Nb2MoB2 in P4/mbm / DFT (r2SCAN) / net spin moment 0.00 Bohr magnetons per atom
YBi$_3$O$_6$ in I-42m / DFT (r2SCAN) / net spin moment 0.00 Bohr magnetons per atom
Pt$_2$As in P6$_3$/mmc / DFT (r2SCAN) / net spin moment 0.00 Bohr magnetons per atom
LiCu4Cd10Ga5S20 in P2 / DFT (r2SCAN) / net spin moment 0.00 Bohr magnetons per atom
Li$_6$Zr$_2$O$_7$ in C2/c / DFT (r2SCAN) / net spin moment 0.00 Bohr magnetons per atom
Cd$_3$BeO$_4$ in Pnma / DFT (r2SCAN) / net spin moment 0.00 Bohr magnetons per atom
SiOS in Pnma / rev-vdW-DF2 / net spin moment 0.00 Bohr magnetons per atom
ScNbSi$_2$O$_8$ in I-4m2 / DFT (r2SCAN) / net spin moment 0.00 Bohr magnetons per atom